Simulation summary

crystal, system, functional, remark, result
Bi at an W site in a-W₄N, averaged over sites, PBEsol on r²SCAN geometries, not checked against measurements; a learned potential made the glass; only 1 site gave a value; sites were chosen for an easy hop of the host's atom, energy barrier for hopping into an adjacent W vacancy 0.31 eV; vacancy-hop activation energy relative to W self-diffusion (migration barrier difference minus binding energy) -2.28 eV
V at an W site in a-W₅₀Si₂₀N₃₀, averaged over sites, r²SCAN, not checked against measurements; a learned potential made the glass; other atoms move most in some hops; sites were chosen for an easy hop of the host's atom, energy barrier for hopping into an adjacent W vacancy 1.20 eV
Ge on W's site in amorphous W2C, mean over sites, r²SCAN, not checked against measurements; a learned potential made the glass; only 2 sites gave a value; sites were chosen for an easy hop of the host's atom, energy barrier for hopping into an adjacent W vacancy 0.59 eV